Simulation summary

Formula; Space group; Functional; Result
Cl₆InPbY; P-31c, No. 163; r²SCAN+rVV10; "conduction-band density-of-states effective mass 1.6 mₑ; N_c at 300 K 5.2e+19 per cm³; spacing of the two lowest CBs 0.03 eV; hole effective mass m_h* 2.5 mₑ; hole DOS effective mass 4.3 mₑ; VB effective density of states at 300 K 2.2e+20 per cm³"
Mn₂O₉Ra₃Ru; R3m, No. 160; r²SCAN+U; "conduction-band density-of-states effective mass 14 mₑ; N_c at 300 K 1.3e+21 per cm³; CB1–CB2 separation within the CBM spin channel 0.02 eV; hole effective mass m_h* 7.8 mₑ; hole DOS effective mass 7.2 mₑ; VB effective density of states at 300 K 4.8e+20 per cm³"
DyNa₃Se₆Sm₂; C2/m, No. 12; r²SCAN+rVV10; "conduction-band density-of-states effective mass 1.3 mₑ; N_c at 300 K 3.5e+19 per cm³; spacing of the two lowest CBs 0.42 eV; hole effective mass m_h* 0.91 mₑ; hole DOS effective mass 1.7 mₑ; VB effective density of states at 300 K 5.5e+19 per cm³"
Fe₂O₇P₂; P-1, No. 2; r²SCAN+U; "conduction-band density-of-states effective mass 15 mₑ; N_c at 300 K 1.4e+21 per cm³; CB1–CB2 separation within the CBM spin channel 0.00 eV; hole DOS effective mass 25 mₑ; VB effective density of states at 300 K 3.1e+21 per cm³; ΔE to next VB (same spin) 0.03 eV"